Calculated properties

Formula, Symmetry, Method, Result
Be₄(P₂S₆)₃, C2/m, r²SCAN+rVV10, P–S nearest-neighbor distance 2.00 Å; Be–S nearest-neighbor distance 2.08 Å
potassium manganese hafnium sulfide (K₂MnHf₃S₈), R3m, DFT-HSE06, calculated Eg (direct) 1.85 eV; calculated electronic band gap Eg with SOC included 1.81 eV
La3Ni2PdSn3, P-62m, DFT-r2SCAN, absorption cross section per unit volume of a small sphere in water from 400 to 700 nm 13 μm²/μm³; absorption cross section per unit volume of a small sphere in water from 700 to 1350 nm 3.8 μm²/μm³
intermetallic BaMgCu₂, R3̄m, DFT-r2SCAN, g(EF) 0.57 per eV per atom
intermetallic Th₅Sn₄, P6₃/mcm, DFT-r2SCAN, Th–Sn nearest-neighbor distance 3.16 Å; nearest-neighbour spacing d(Th–Th) 3.29 Å
nickel germanide (Ni₇Ge₃), C2/m, DFT-r2SCAN, formation enthalpy -0.22 eV/atom
scandium nickel silicide (Sc₂Ni₂Si), C2/c, DFT-r2SCAN, average Bader volume of Sc 11.1 Å³; average Bader volume of Ni 17.3 Å³; average Bader volume of Si 19.3 Å³
intermetallic Ru₃Rh₆Pt₂, P1̄, DFT-r2SCAN, formation enthalpy 0.00 eV/atom
Cu₃(SeO₃)₂Br₂, C2/m, r²SCAN+U+rVV10, distance to the convex hull 8 meV/atom; calculated density 4.80 g/cm3
intermetallic Ag₃Zn, Pmmn, DFT-r2SCAN, Ag 4d projected DOS at the Fermi level (states/eV per Ag atom) 0.035; Zn 3d projected DOS at the Fermi level (states/eV per Zn atom) 0.004
Bi2AlSe2BrCl4, P-1, r²SCAN+rVV10, per-atom electron population of the occupied Bi(6s) states 1.9; band center ε_6s − E_VBM of occupied Bi states -10.06 eV; per-atom electron population of the occupied Bi(6p) states 2.2; per-atom electron population of the occupied Al(3p) states 1.5; per-atom electron population of the occupied Se(4p) states 4.4; band center ε_4p − E_VBM of occupied Se states -1.99 eV
intermetallic Gd₂RhAu, Amm2, DFT-r2SCAN, site-resolved magnetic moment (Rh) -0.17 Bohr magnetons
intermetallic Li₂Sr₃In, P3̄m1, DFT-r2SCAN, unscreened free-carrier plasma energy ħω_p 2.10 eV; lowest principal unscreened plasma frequency 2.03 eV; position of the lowest plasmon resonance 9.05 eV; plasmonic quality factor −ε1/ε2 at 633 nm 0.18; total solar absorptance of an opaque surface 41 %; daylight transmission at 10 nm thickness 42 %
Y₈GaTe₄S₃, R3̄m, r²SCAN+rVV10, atomic volume 25.5 A^3/atom
rubidium sodium bismuth chloride (Rb₂NaBiCl₆), P2₁/c, r²SCAN+rVV10 shifted to the HSE06 gap, static index of refraction (electronic only) 1.79; ion-clamped dielectric constant 3.20; n(589 nm) 1.84; birefringence Δn at long wavelengths 0.006; Δn(589 nm) 0.007; Vd 25
barium scandium chloride (Ba₂ScCl₇), P2₁, r²SCAN+rVV10, electron effective mass along a 1.9 m_e; me*[010] 6.3 m_e